Simulation summary

Formula	Space group	System	Functional	Remark	γ_surf [J/m^2]	observed
tetragonal Mg4In4Sn(0 0 1) surface	I4/mmm, #139	t_film = 4.4 Å	PBEsol+D3(BJ)	doubtful: it includes the strain energy of another functional's geometry	0.93	-
MoIr2	Cmcm	(010) surface, 14.3 Å film	MS-B86bl	doubtful: it includes the strain energy of another functional's geometry	3.48	-
monoclinic ZrO2	P21/c	(110) surface, 3.6 Å film	r²SCAN	-	1.19	ZrO2 (monoclinic, P21/c): mean surface energy = 1.9 J/m² (surface enthalpy, derived from calorimetric data)
monoclinic Mg5Pt2(0 0 1) surface	C2/c, #15	t_film = 3.7 Å	HISS	doubtful: it includes the strain energy of another functional's geometry	1.03	-
hexagonal YAuIn(10-10) surface	P-62m, #189	t_film = 6.6 Å	GGA-PBEsol	-	1.43	-
tetragonal ordered Rb0.5K0.5Br0.5I0.5(1 1 0) surface	P4/mmm, #123	t_film = 13.8 Å	LDA	doubtful: it includes the strain energy of another functional's geometry	0.15	-
tetragonal ordered YGa0.2Al0.8(1 1 0) surface	P4/mmm, #123	t_film = 10.1 Å	HSE	doubtful: it includes the strain energy of another functional's geometry	1.13	-
W6Mo	Fmmm	(010) surface, 8.9 Å film	PET-MAD-S 1.6 (machine-learned potential)	-	3.45	-
trigonal ordered Sc0.5Al0.5N(11-20) surface	P3m1, #156	t_film = 8.3 Å	optB88-vdW	doubtful: it includes the strain energy of another functional's geometry	1.81	-
Sc4FeTe	C2/c	(010) surface, 12.1 Å film	r²SCAN	-	0.71	-
triclinic ordered MgPbSe1.5Te0.5(0 1 0) surface	P1, #1	t_film = 8.3 Å	r²SCAN	-	0.32	-
tetragonal V2Sn(1 0 1) surface	I4/mmm, #139	t_film = 12.1 Å	HSE12	doubtful: it includes the strain energy of another functional's geometry	1.96	-